Calculated properties

Task: estimate the PBEsol result for GaAlNAs (space group No. 31) (with the lattice vectors of GaAlNP).
Answer: average distance from each atom to its closest neighbor 2.012 Å and average nearest-neighbor distance at the 4-coordinate As site 2.359 Å